First-principles data

BaPbHf₂O₆ (P4/mmm)
functional: r2SCAN meta-GGA
remark: doubtful
directionally averaged hole effective mass (harmonic mean): 0.595 mₑ

WSSe (P-3m1)
functional: PBE+D3(BJ)
directionally averaged hole effective mass (harmonic mean): 0.743 mₑ